DFT results

HSE06 ΔSCF on r2SCAN+rVV10 geometries run on amorphous Al2O3 with 7.2 OH per nm², N atom (bonded to 2 C and Al; one of 2 alike) of intact adsorbed Al(NMe2)3, coverage 0.90 per nm² (remark: not checked against measurements; one small patch, and a learned potential made the glass; the surface is metastable, as it has a lower form; at best metastable, as a reacted form is lower; a bond of the surface opens) finished: N 1s CLS (reference: N bonded to 2 C and Al in gas-phase Al(N(CH3)2)3) = -0.70 eV
HSE06-D3(BJ)//r2SCAN+rVV10 run on clean InN (10-10), reaction SiH4(g) → SiH3* + H* (dissociative adsorption; SiH3 goes to the N atom and H to the In atom) at two bonded surface atoms (bare In and bare N), A = 1.61 nm² per surface cell (remark: r2SCAN+rVV10 missed its lab check on barriers) finished: energy barrier measured from the adsorbed state = 0.15 eV, ΔE_TS with reactants at infinite separation as reference = -0.42 eV, barrier for the reverse reaction = 2.38 eV, overall energy barrier (largest rise from any state to a later one) = 0.15 eV
r2SCAN+rVV10 run on Ti adatom on free-standing tetravacancy graphene (missing one C and its 3 nearest neighbours), relaxed adsorption geometry finished: Bader charge on the Ti atom = 1.58 e, shortest Ti–C distance d_min = 1.98 Å
r2SCAN+rVV10 run on Pt(111) with 3.7 F per nm² on its terrace, etch step *PtF3 + *F → PtF4(g) (the Pt is an adatom, and takes F from the terrace), 1.07 nm² cell (remark: not checked against measurements; its electronic state is in doubt) finished: activation barrier = 0.65 eV, E_TS − E_products(ads) = 0.65 eV
r2SCAN+rVV10 run on amorphous AlF3, top Al atom (originally bonded to 5 F) carrying 1 Me2amd (the surface has 1 F fewer; Me2amd = N,N'-dimethylacetamidinate), 1.39 nm² cell (remark: one site of one small amorphous model) finished: net Bader charge on the Al atom = 2.61 e, Σq_Bader over the ligands = -0.78 e, outward displacement of the Al atom = 0.16 Å, smallest bond length linking the aluminum atom to the surface = 1.82 Å, remaining surface coordination of the Al atom, ligands excluded = 4
rev-vdW-DF2 with HSE06 band edges run on N2OSi2 (space group Cmc2_1, orthorhombic), substitutional Pd on the Si site (Pd_Si), atoms exchanged with reservoirs of the pure elements (remark: not converged with the cell's size; not checked against measurements) finished: formation energy with the Fermi level at midgap = 7.93 eV, favored charge state for the Fermi level at the gap center = -1 e
r2SCAN run on a Si dangling bond (backed by two Si and one O) near the interface of HfO2 on Si(001), 0.6 Å into the Si from interface 2, the lower (001) face of Si against HfO2, Fermi level at the VBM of Si, against H2 molecules (remark: one site in one model; not checked against measurements) finished: defect formation energy from the H-passivated site, charge state +1 = 1.27 eV, defect formation energy from the H-passivated site, charge state 0 = 1.27 eV, defect formation energy from the H-passivated site, charge state -1 = 2.02 eV
r2SCAN+rVV10 on rescaled rev-vdW-DF2 geometries run on P_Si in Mo3Si(110) (Si-terminated, top-plane site) (remark: the same calculation in rev-vdW-DF2 missed its lab check on pure metals) finished: substitution energy of P for Si (P referenced to gas-phase PH3 minus 3/2 H2, Si to solid Si) = -1.05 eV, segregation energy E_seg with respect to the same type of site at a depth of 3.2 Å (negative if this site is favoured) = -1.48 eV
ωB97X-D3(BJ) run on gaseous HfCl4(thf)⁻, doublet, anion of: tetrachloro(tetrahydrofuran)hafnium finished: net Hirshfeld charge on the Hf atom = 0.33 e, least positive Hirshfeld charge at a single Cl center = -0.36 e, max. Hirshfeld charge on one Cl atom = -0.34 e, Hirshfeld charge on the tetrahydrofuran ligand = 0.05 e, Hirshfeld spin population on the Hf atom = 0.78, lowest integrated spin density on a single Cl atom (Hirshfeld partitioning) = 0.03
r2SCAN ΔSCF run on 2H-MoS2 (space group P63/mmc), O on S's site next to interstitial H, 2H polytype, at the measured lattice, charge +1, atom: Mo with 1 O at 2.17 Å and 5 S at 2.39 to 2.40 Å, 2.2 Å from the defect (remark: such values missed their lab check, which had only other elements) finished: Mo 3d binding energy shift with respect to the pristine bulk = 0.64 eV, initial-state contribution to the Mo 3d core-level shift relative to the perfect crystal = 0.67 eV, final-state relaxation contribution to the Mo 3d BE shift from the perfect-lattice value = -0.03 eV
r2SCAN run on amorphous mixed oxide of indium, gallium and zinc in the atomic proportions 2:1:1, In atom (bonded to 5 O; to 6 O without the defect; 2.60 Å from the defect) at an O vacancy holding one H (charge -1; as H on metal; the missing O was bonded to 3 In and 1 Zn; nearest metals Ga at 1.6 Å, In at 1.7 Å, In at 2.4 Å, Zn at 3.0 Å and In at 3.6 Å) (remark: not checked against measurements; a learned potential made the glass; metals trap two of the electrons, and in HSE06 such forms are almost never as stable as charge +1; without the cell's charged background, about 0.2 eV higher per unit of positive charge; with the core hole its sign may differ) finished: initial-state indium 1s core-electron binding energy minus its mean value in the film without defects = -0.04 eV, change in the atom's initial-state In 1s binding energy on introducing the defect = -0.19 eV
r2SCAN-D4//ωB97X-D3(BJ) run on gas-phase dissociative ionization e⁻ + Hhfac → CF3C(OH)CC(O)CF3⁺ (rearranged) + H + 2 e⁻, parent molecule: hexafluoroacetylacetone (enol) finished: thermochemical threshold at 0 K = 14.31 eV